DFT results

oxygen vacancy (V_O) close to the interface between amorphous ZrO2 and amorphous SiO2, within a-SiO2, 2.7 Å beyond interface 2, first shell of 2 Si by HSE06 (remark: one site in one model; a metastable level; not converged with the cell's size; this method missed its lab check; includes rebonding) -> ε_vert(+1→+2) − E_VBM(a-ZrO2) 0.77 eV, ionic relaxation energy in charge state +2 after a vertical transition from charge state +1 2.80 eV, ΔQ (+2/+1) 12.1 amu^½ Å
interstitial O atom in the vicinity of the a-ZrO2/a-Al2O3 interface, at a depth of 2.6 Å in amorphous Al2O3 from interface 2, bonded to 2 Al + 1 O for q = +2 and to 3 Al for q = -2 by HSE06 (remark: one site in one model; a metastable level; the glass itself may hold the carrier; this method missed its lab check; includes rebonding) -> ε_vert(+1→0) − E_VBM(a-ZrO2) 3.08 eV, ionic relaxation energy in charge state 0 after a vertical transition from charge state +1 2.24 eV, ΔQ (+1/0) 7.9 amu^½ Å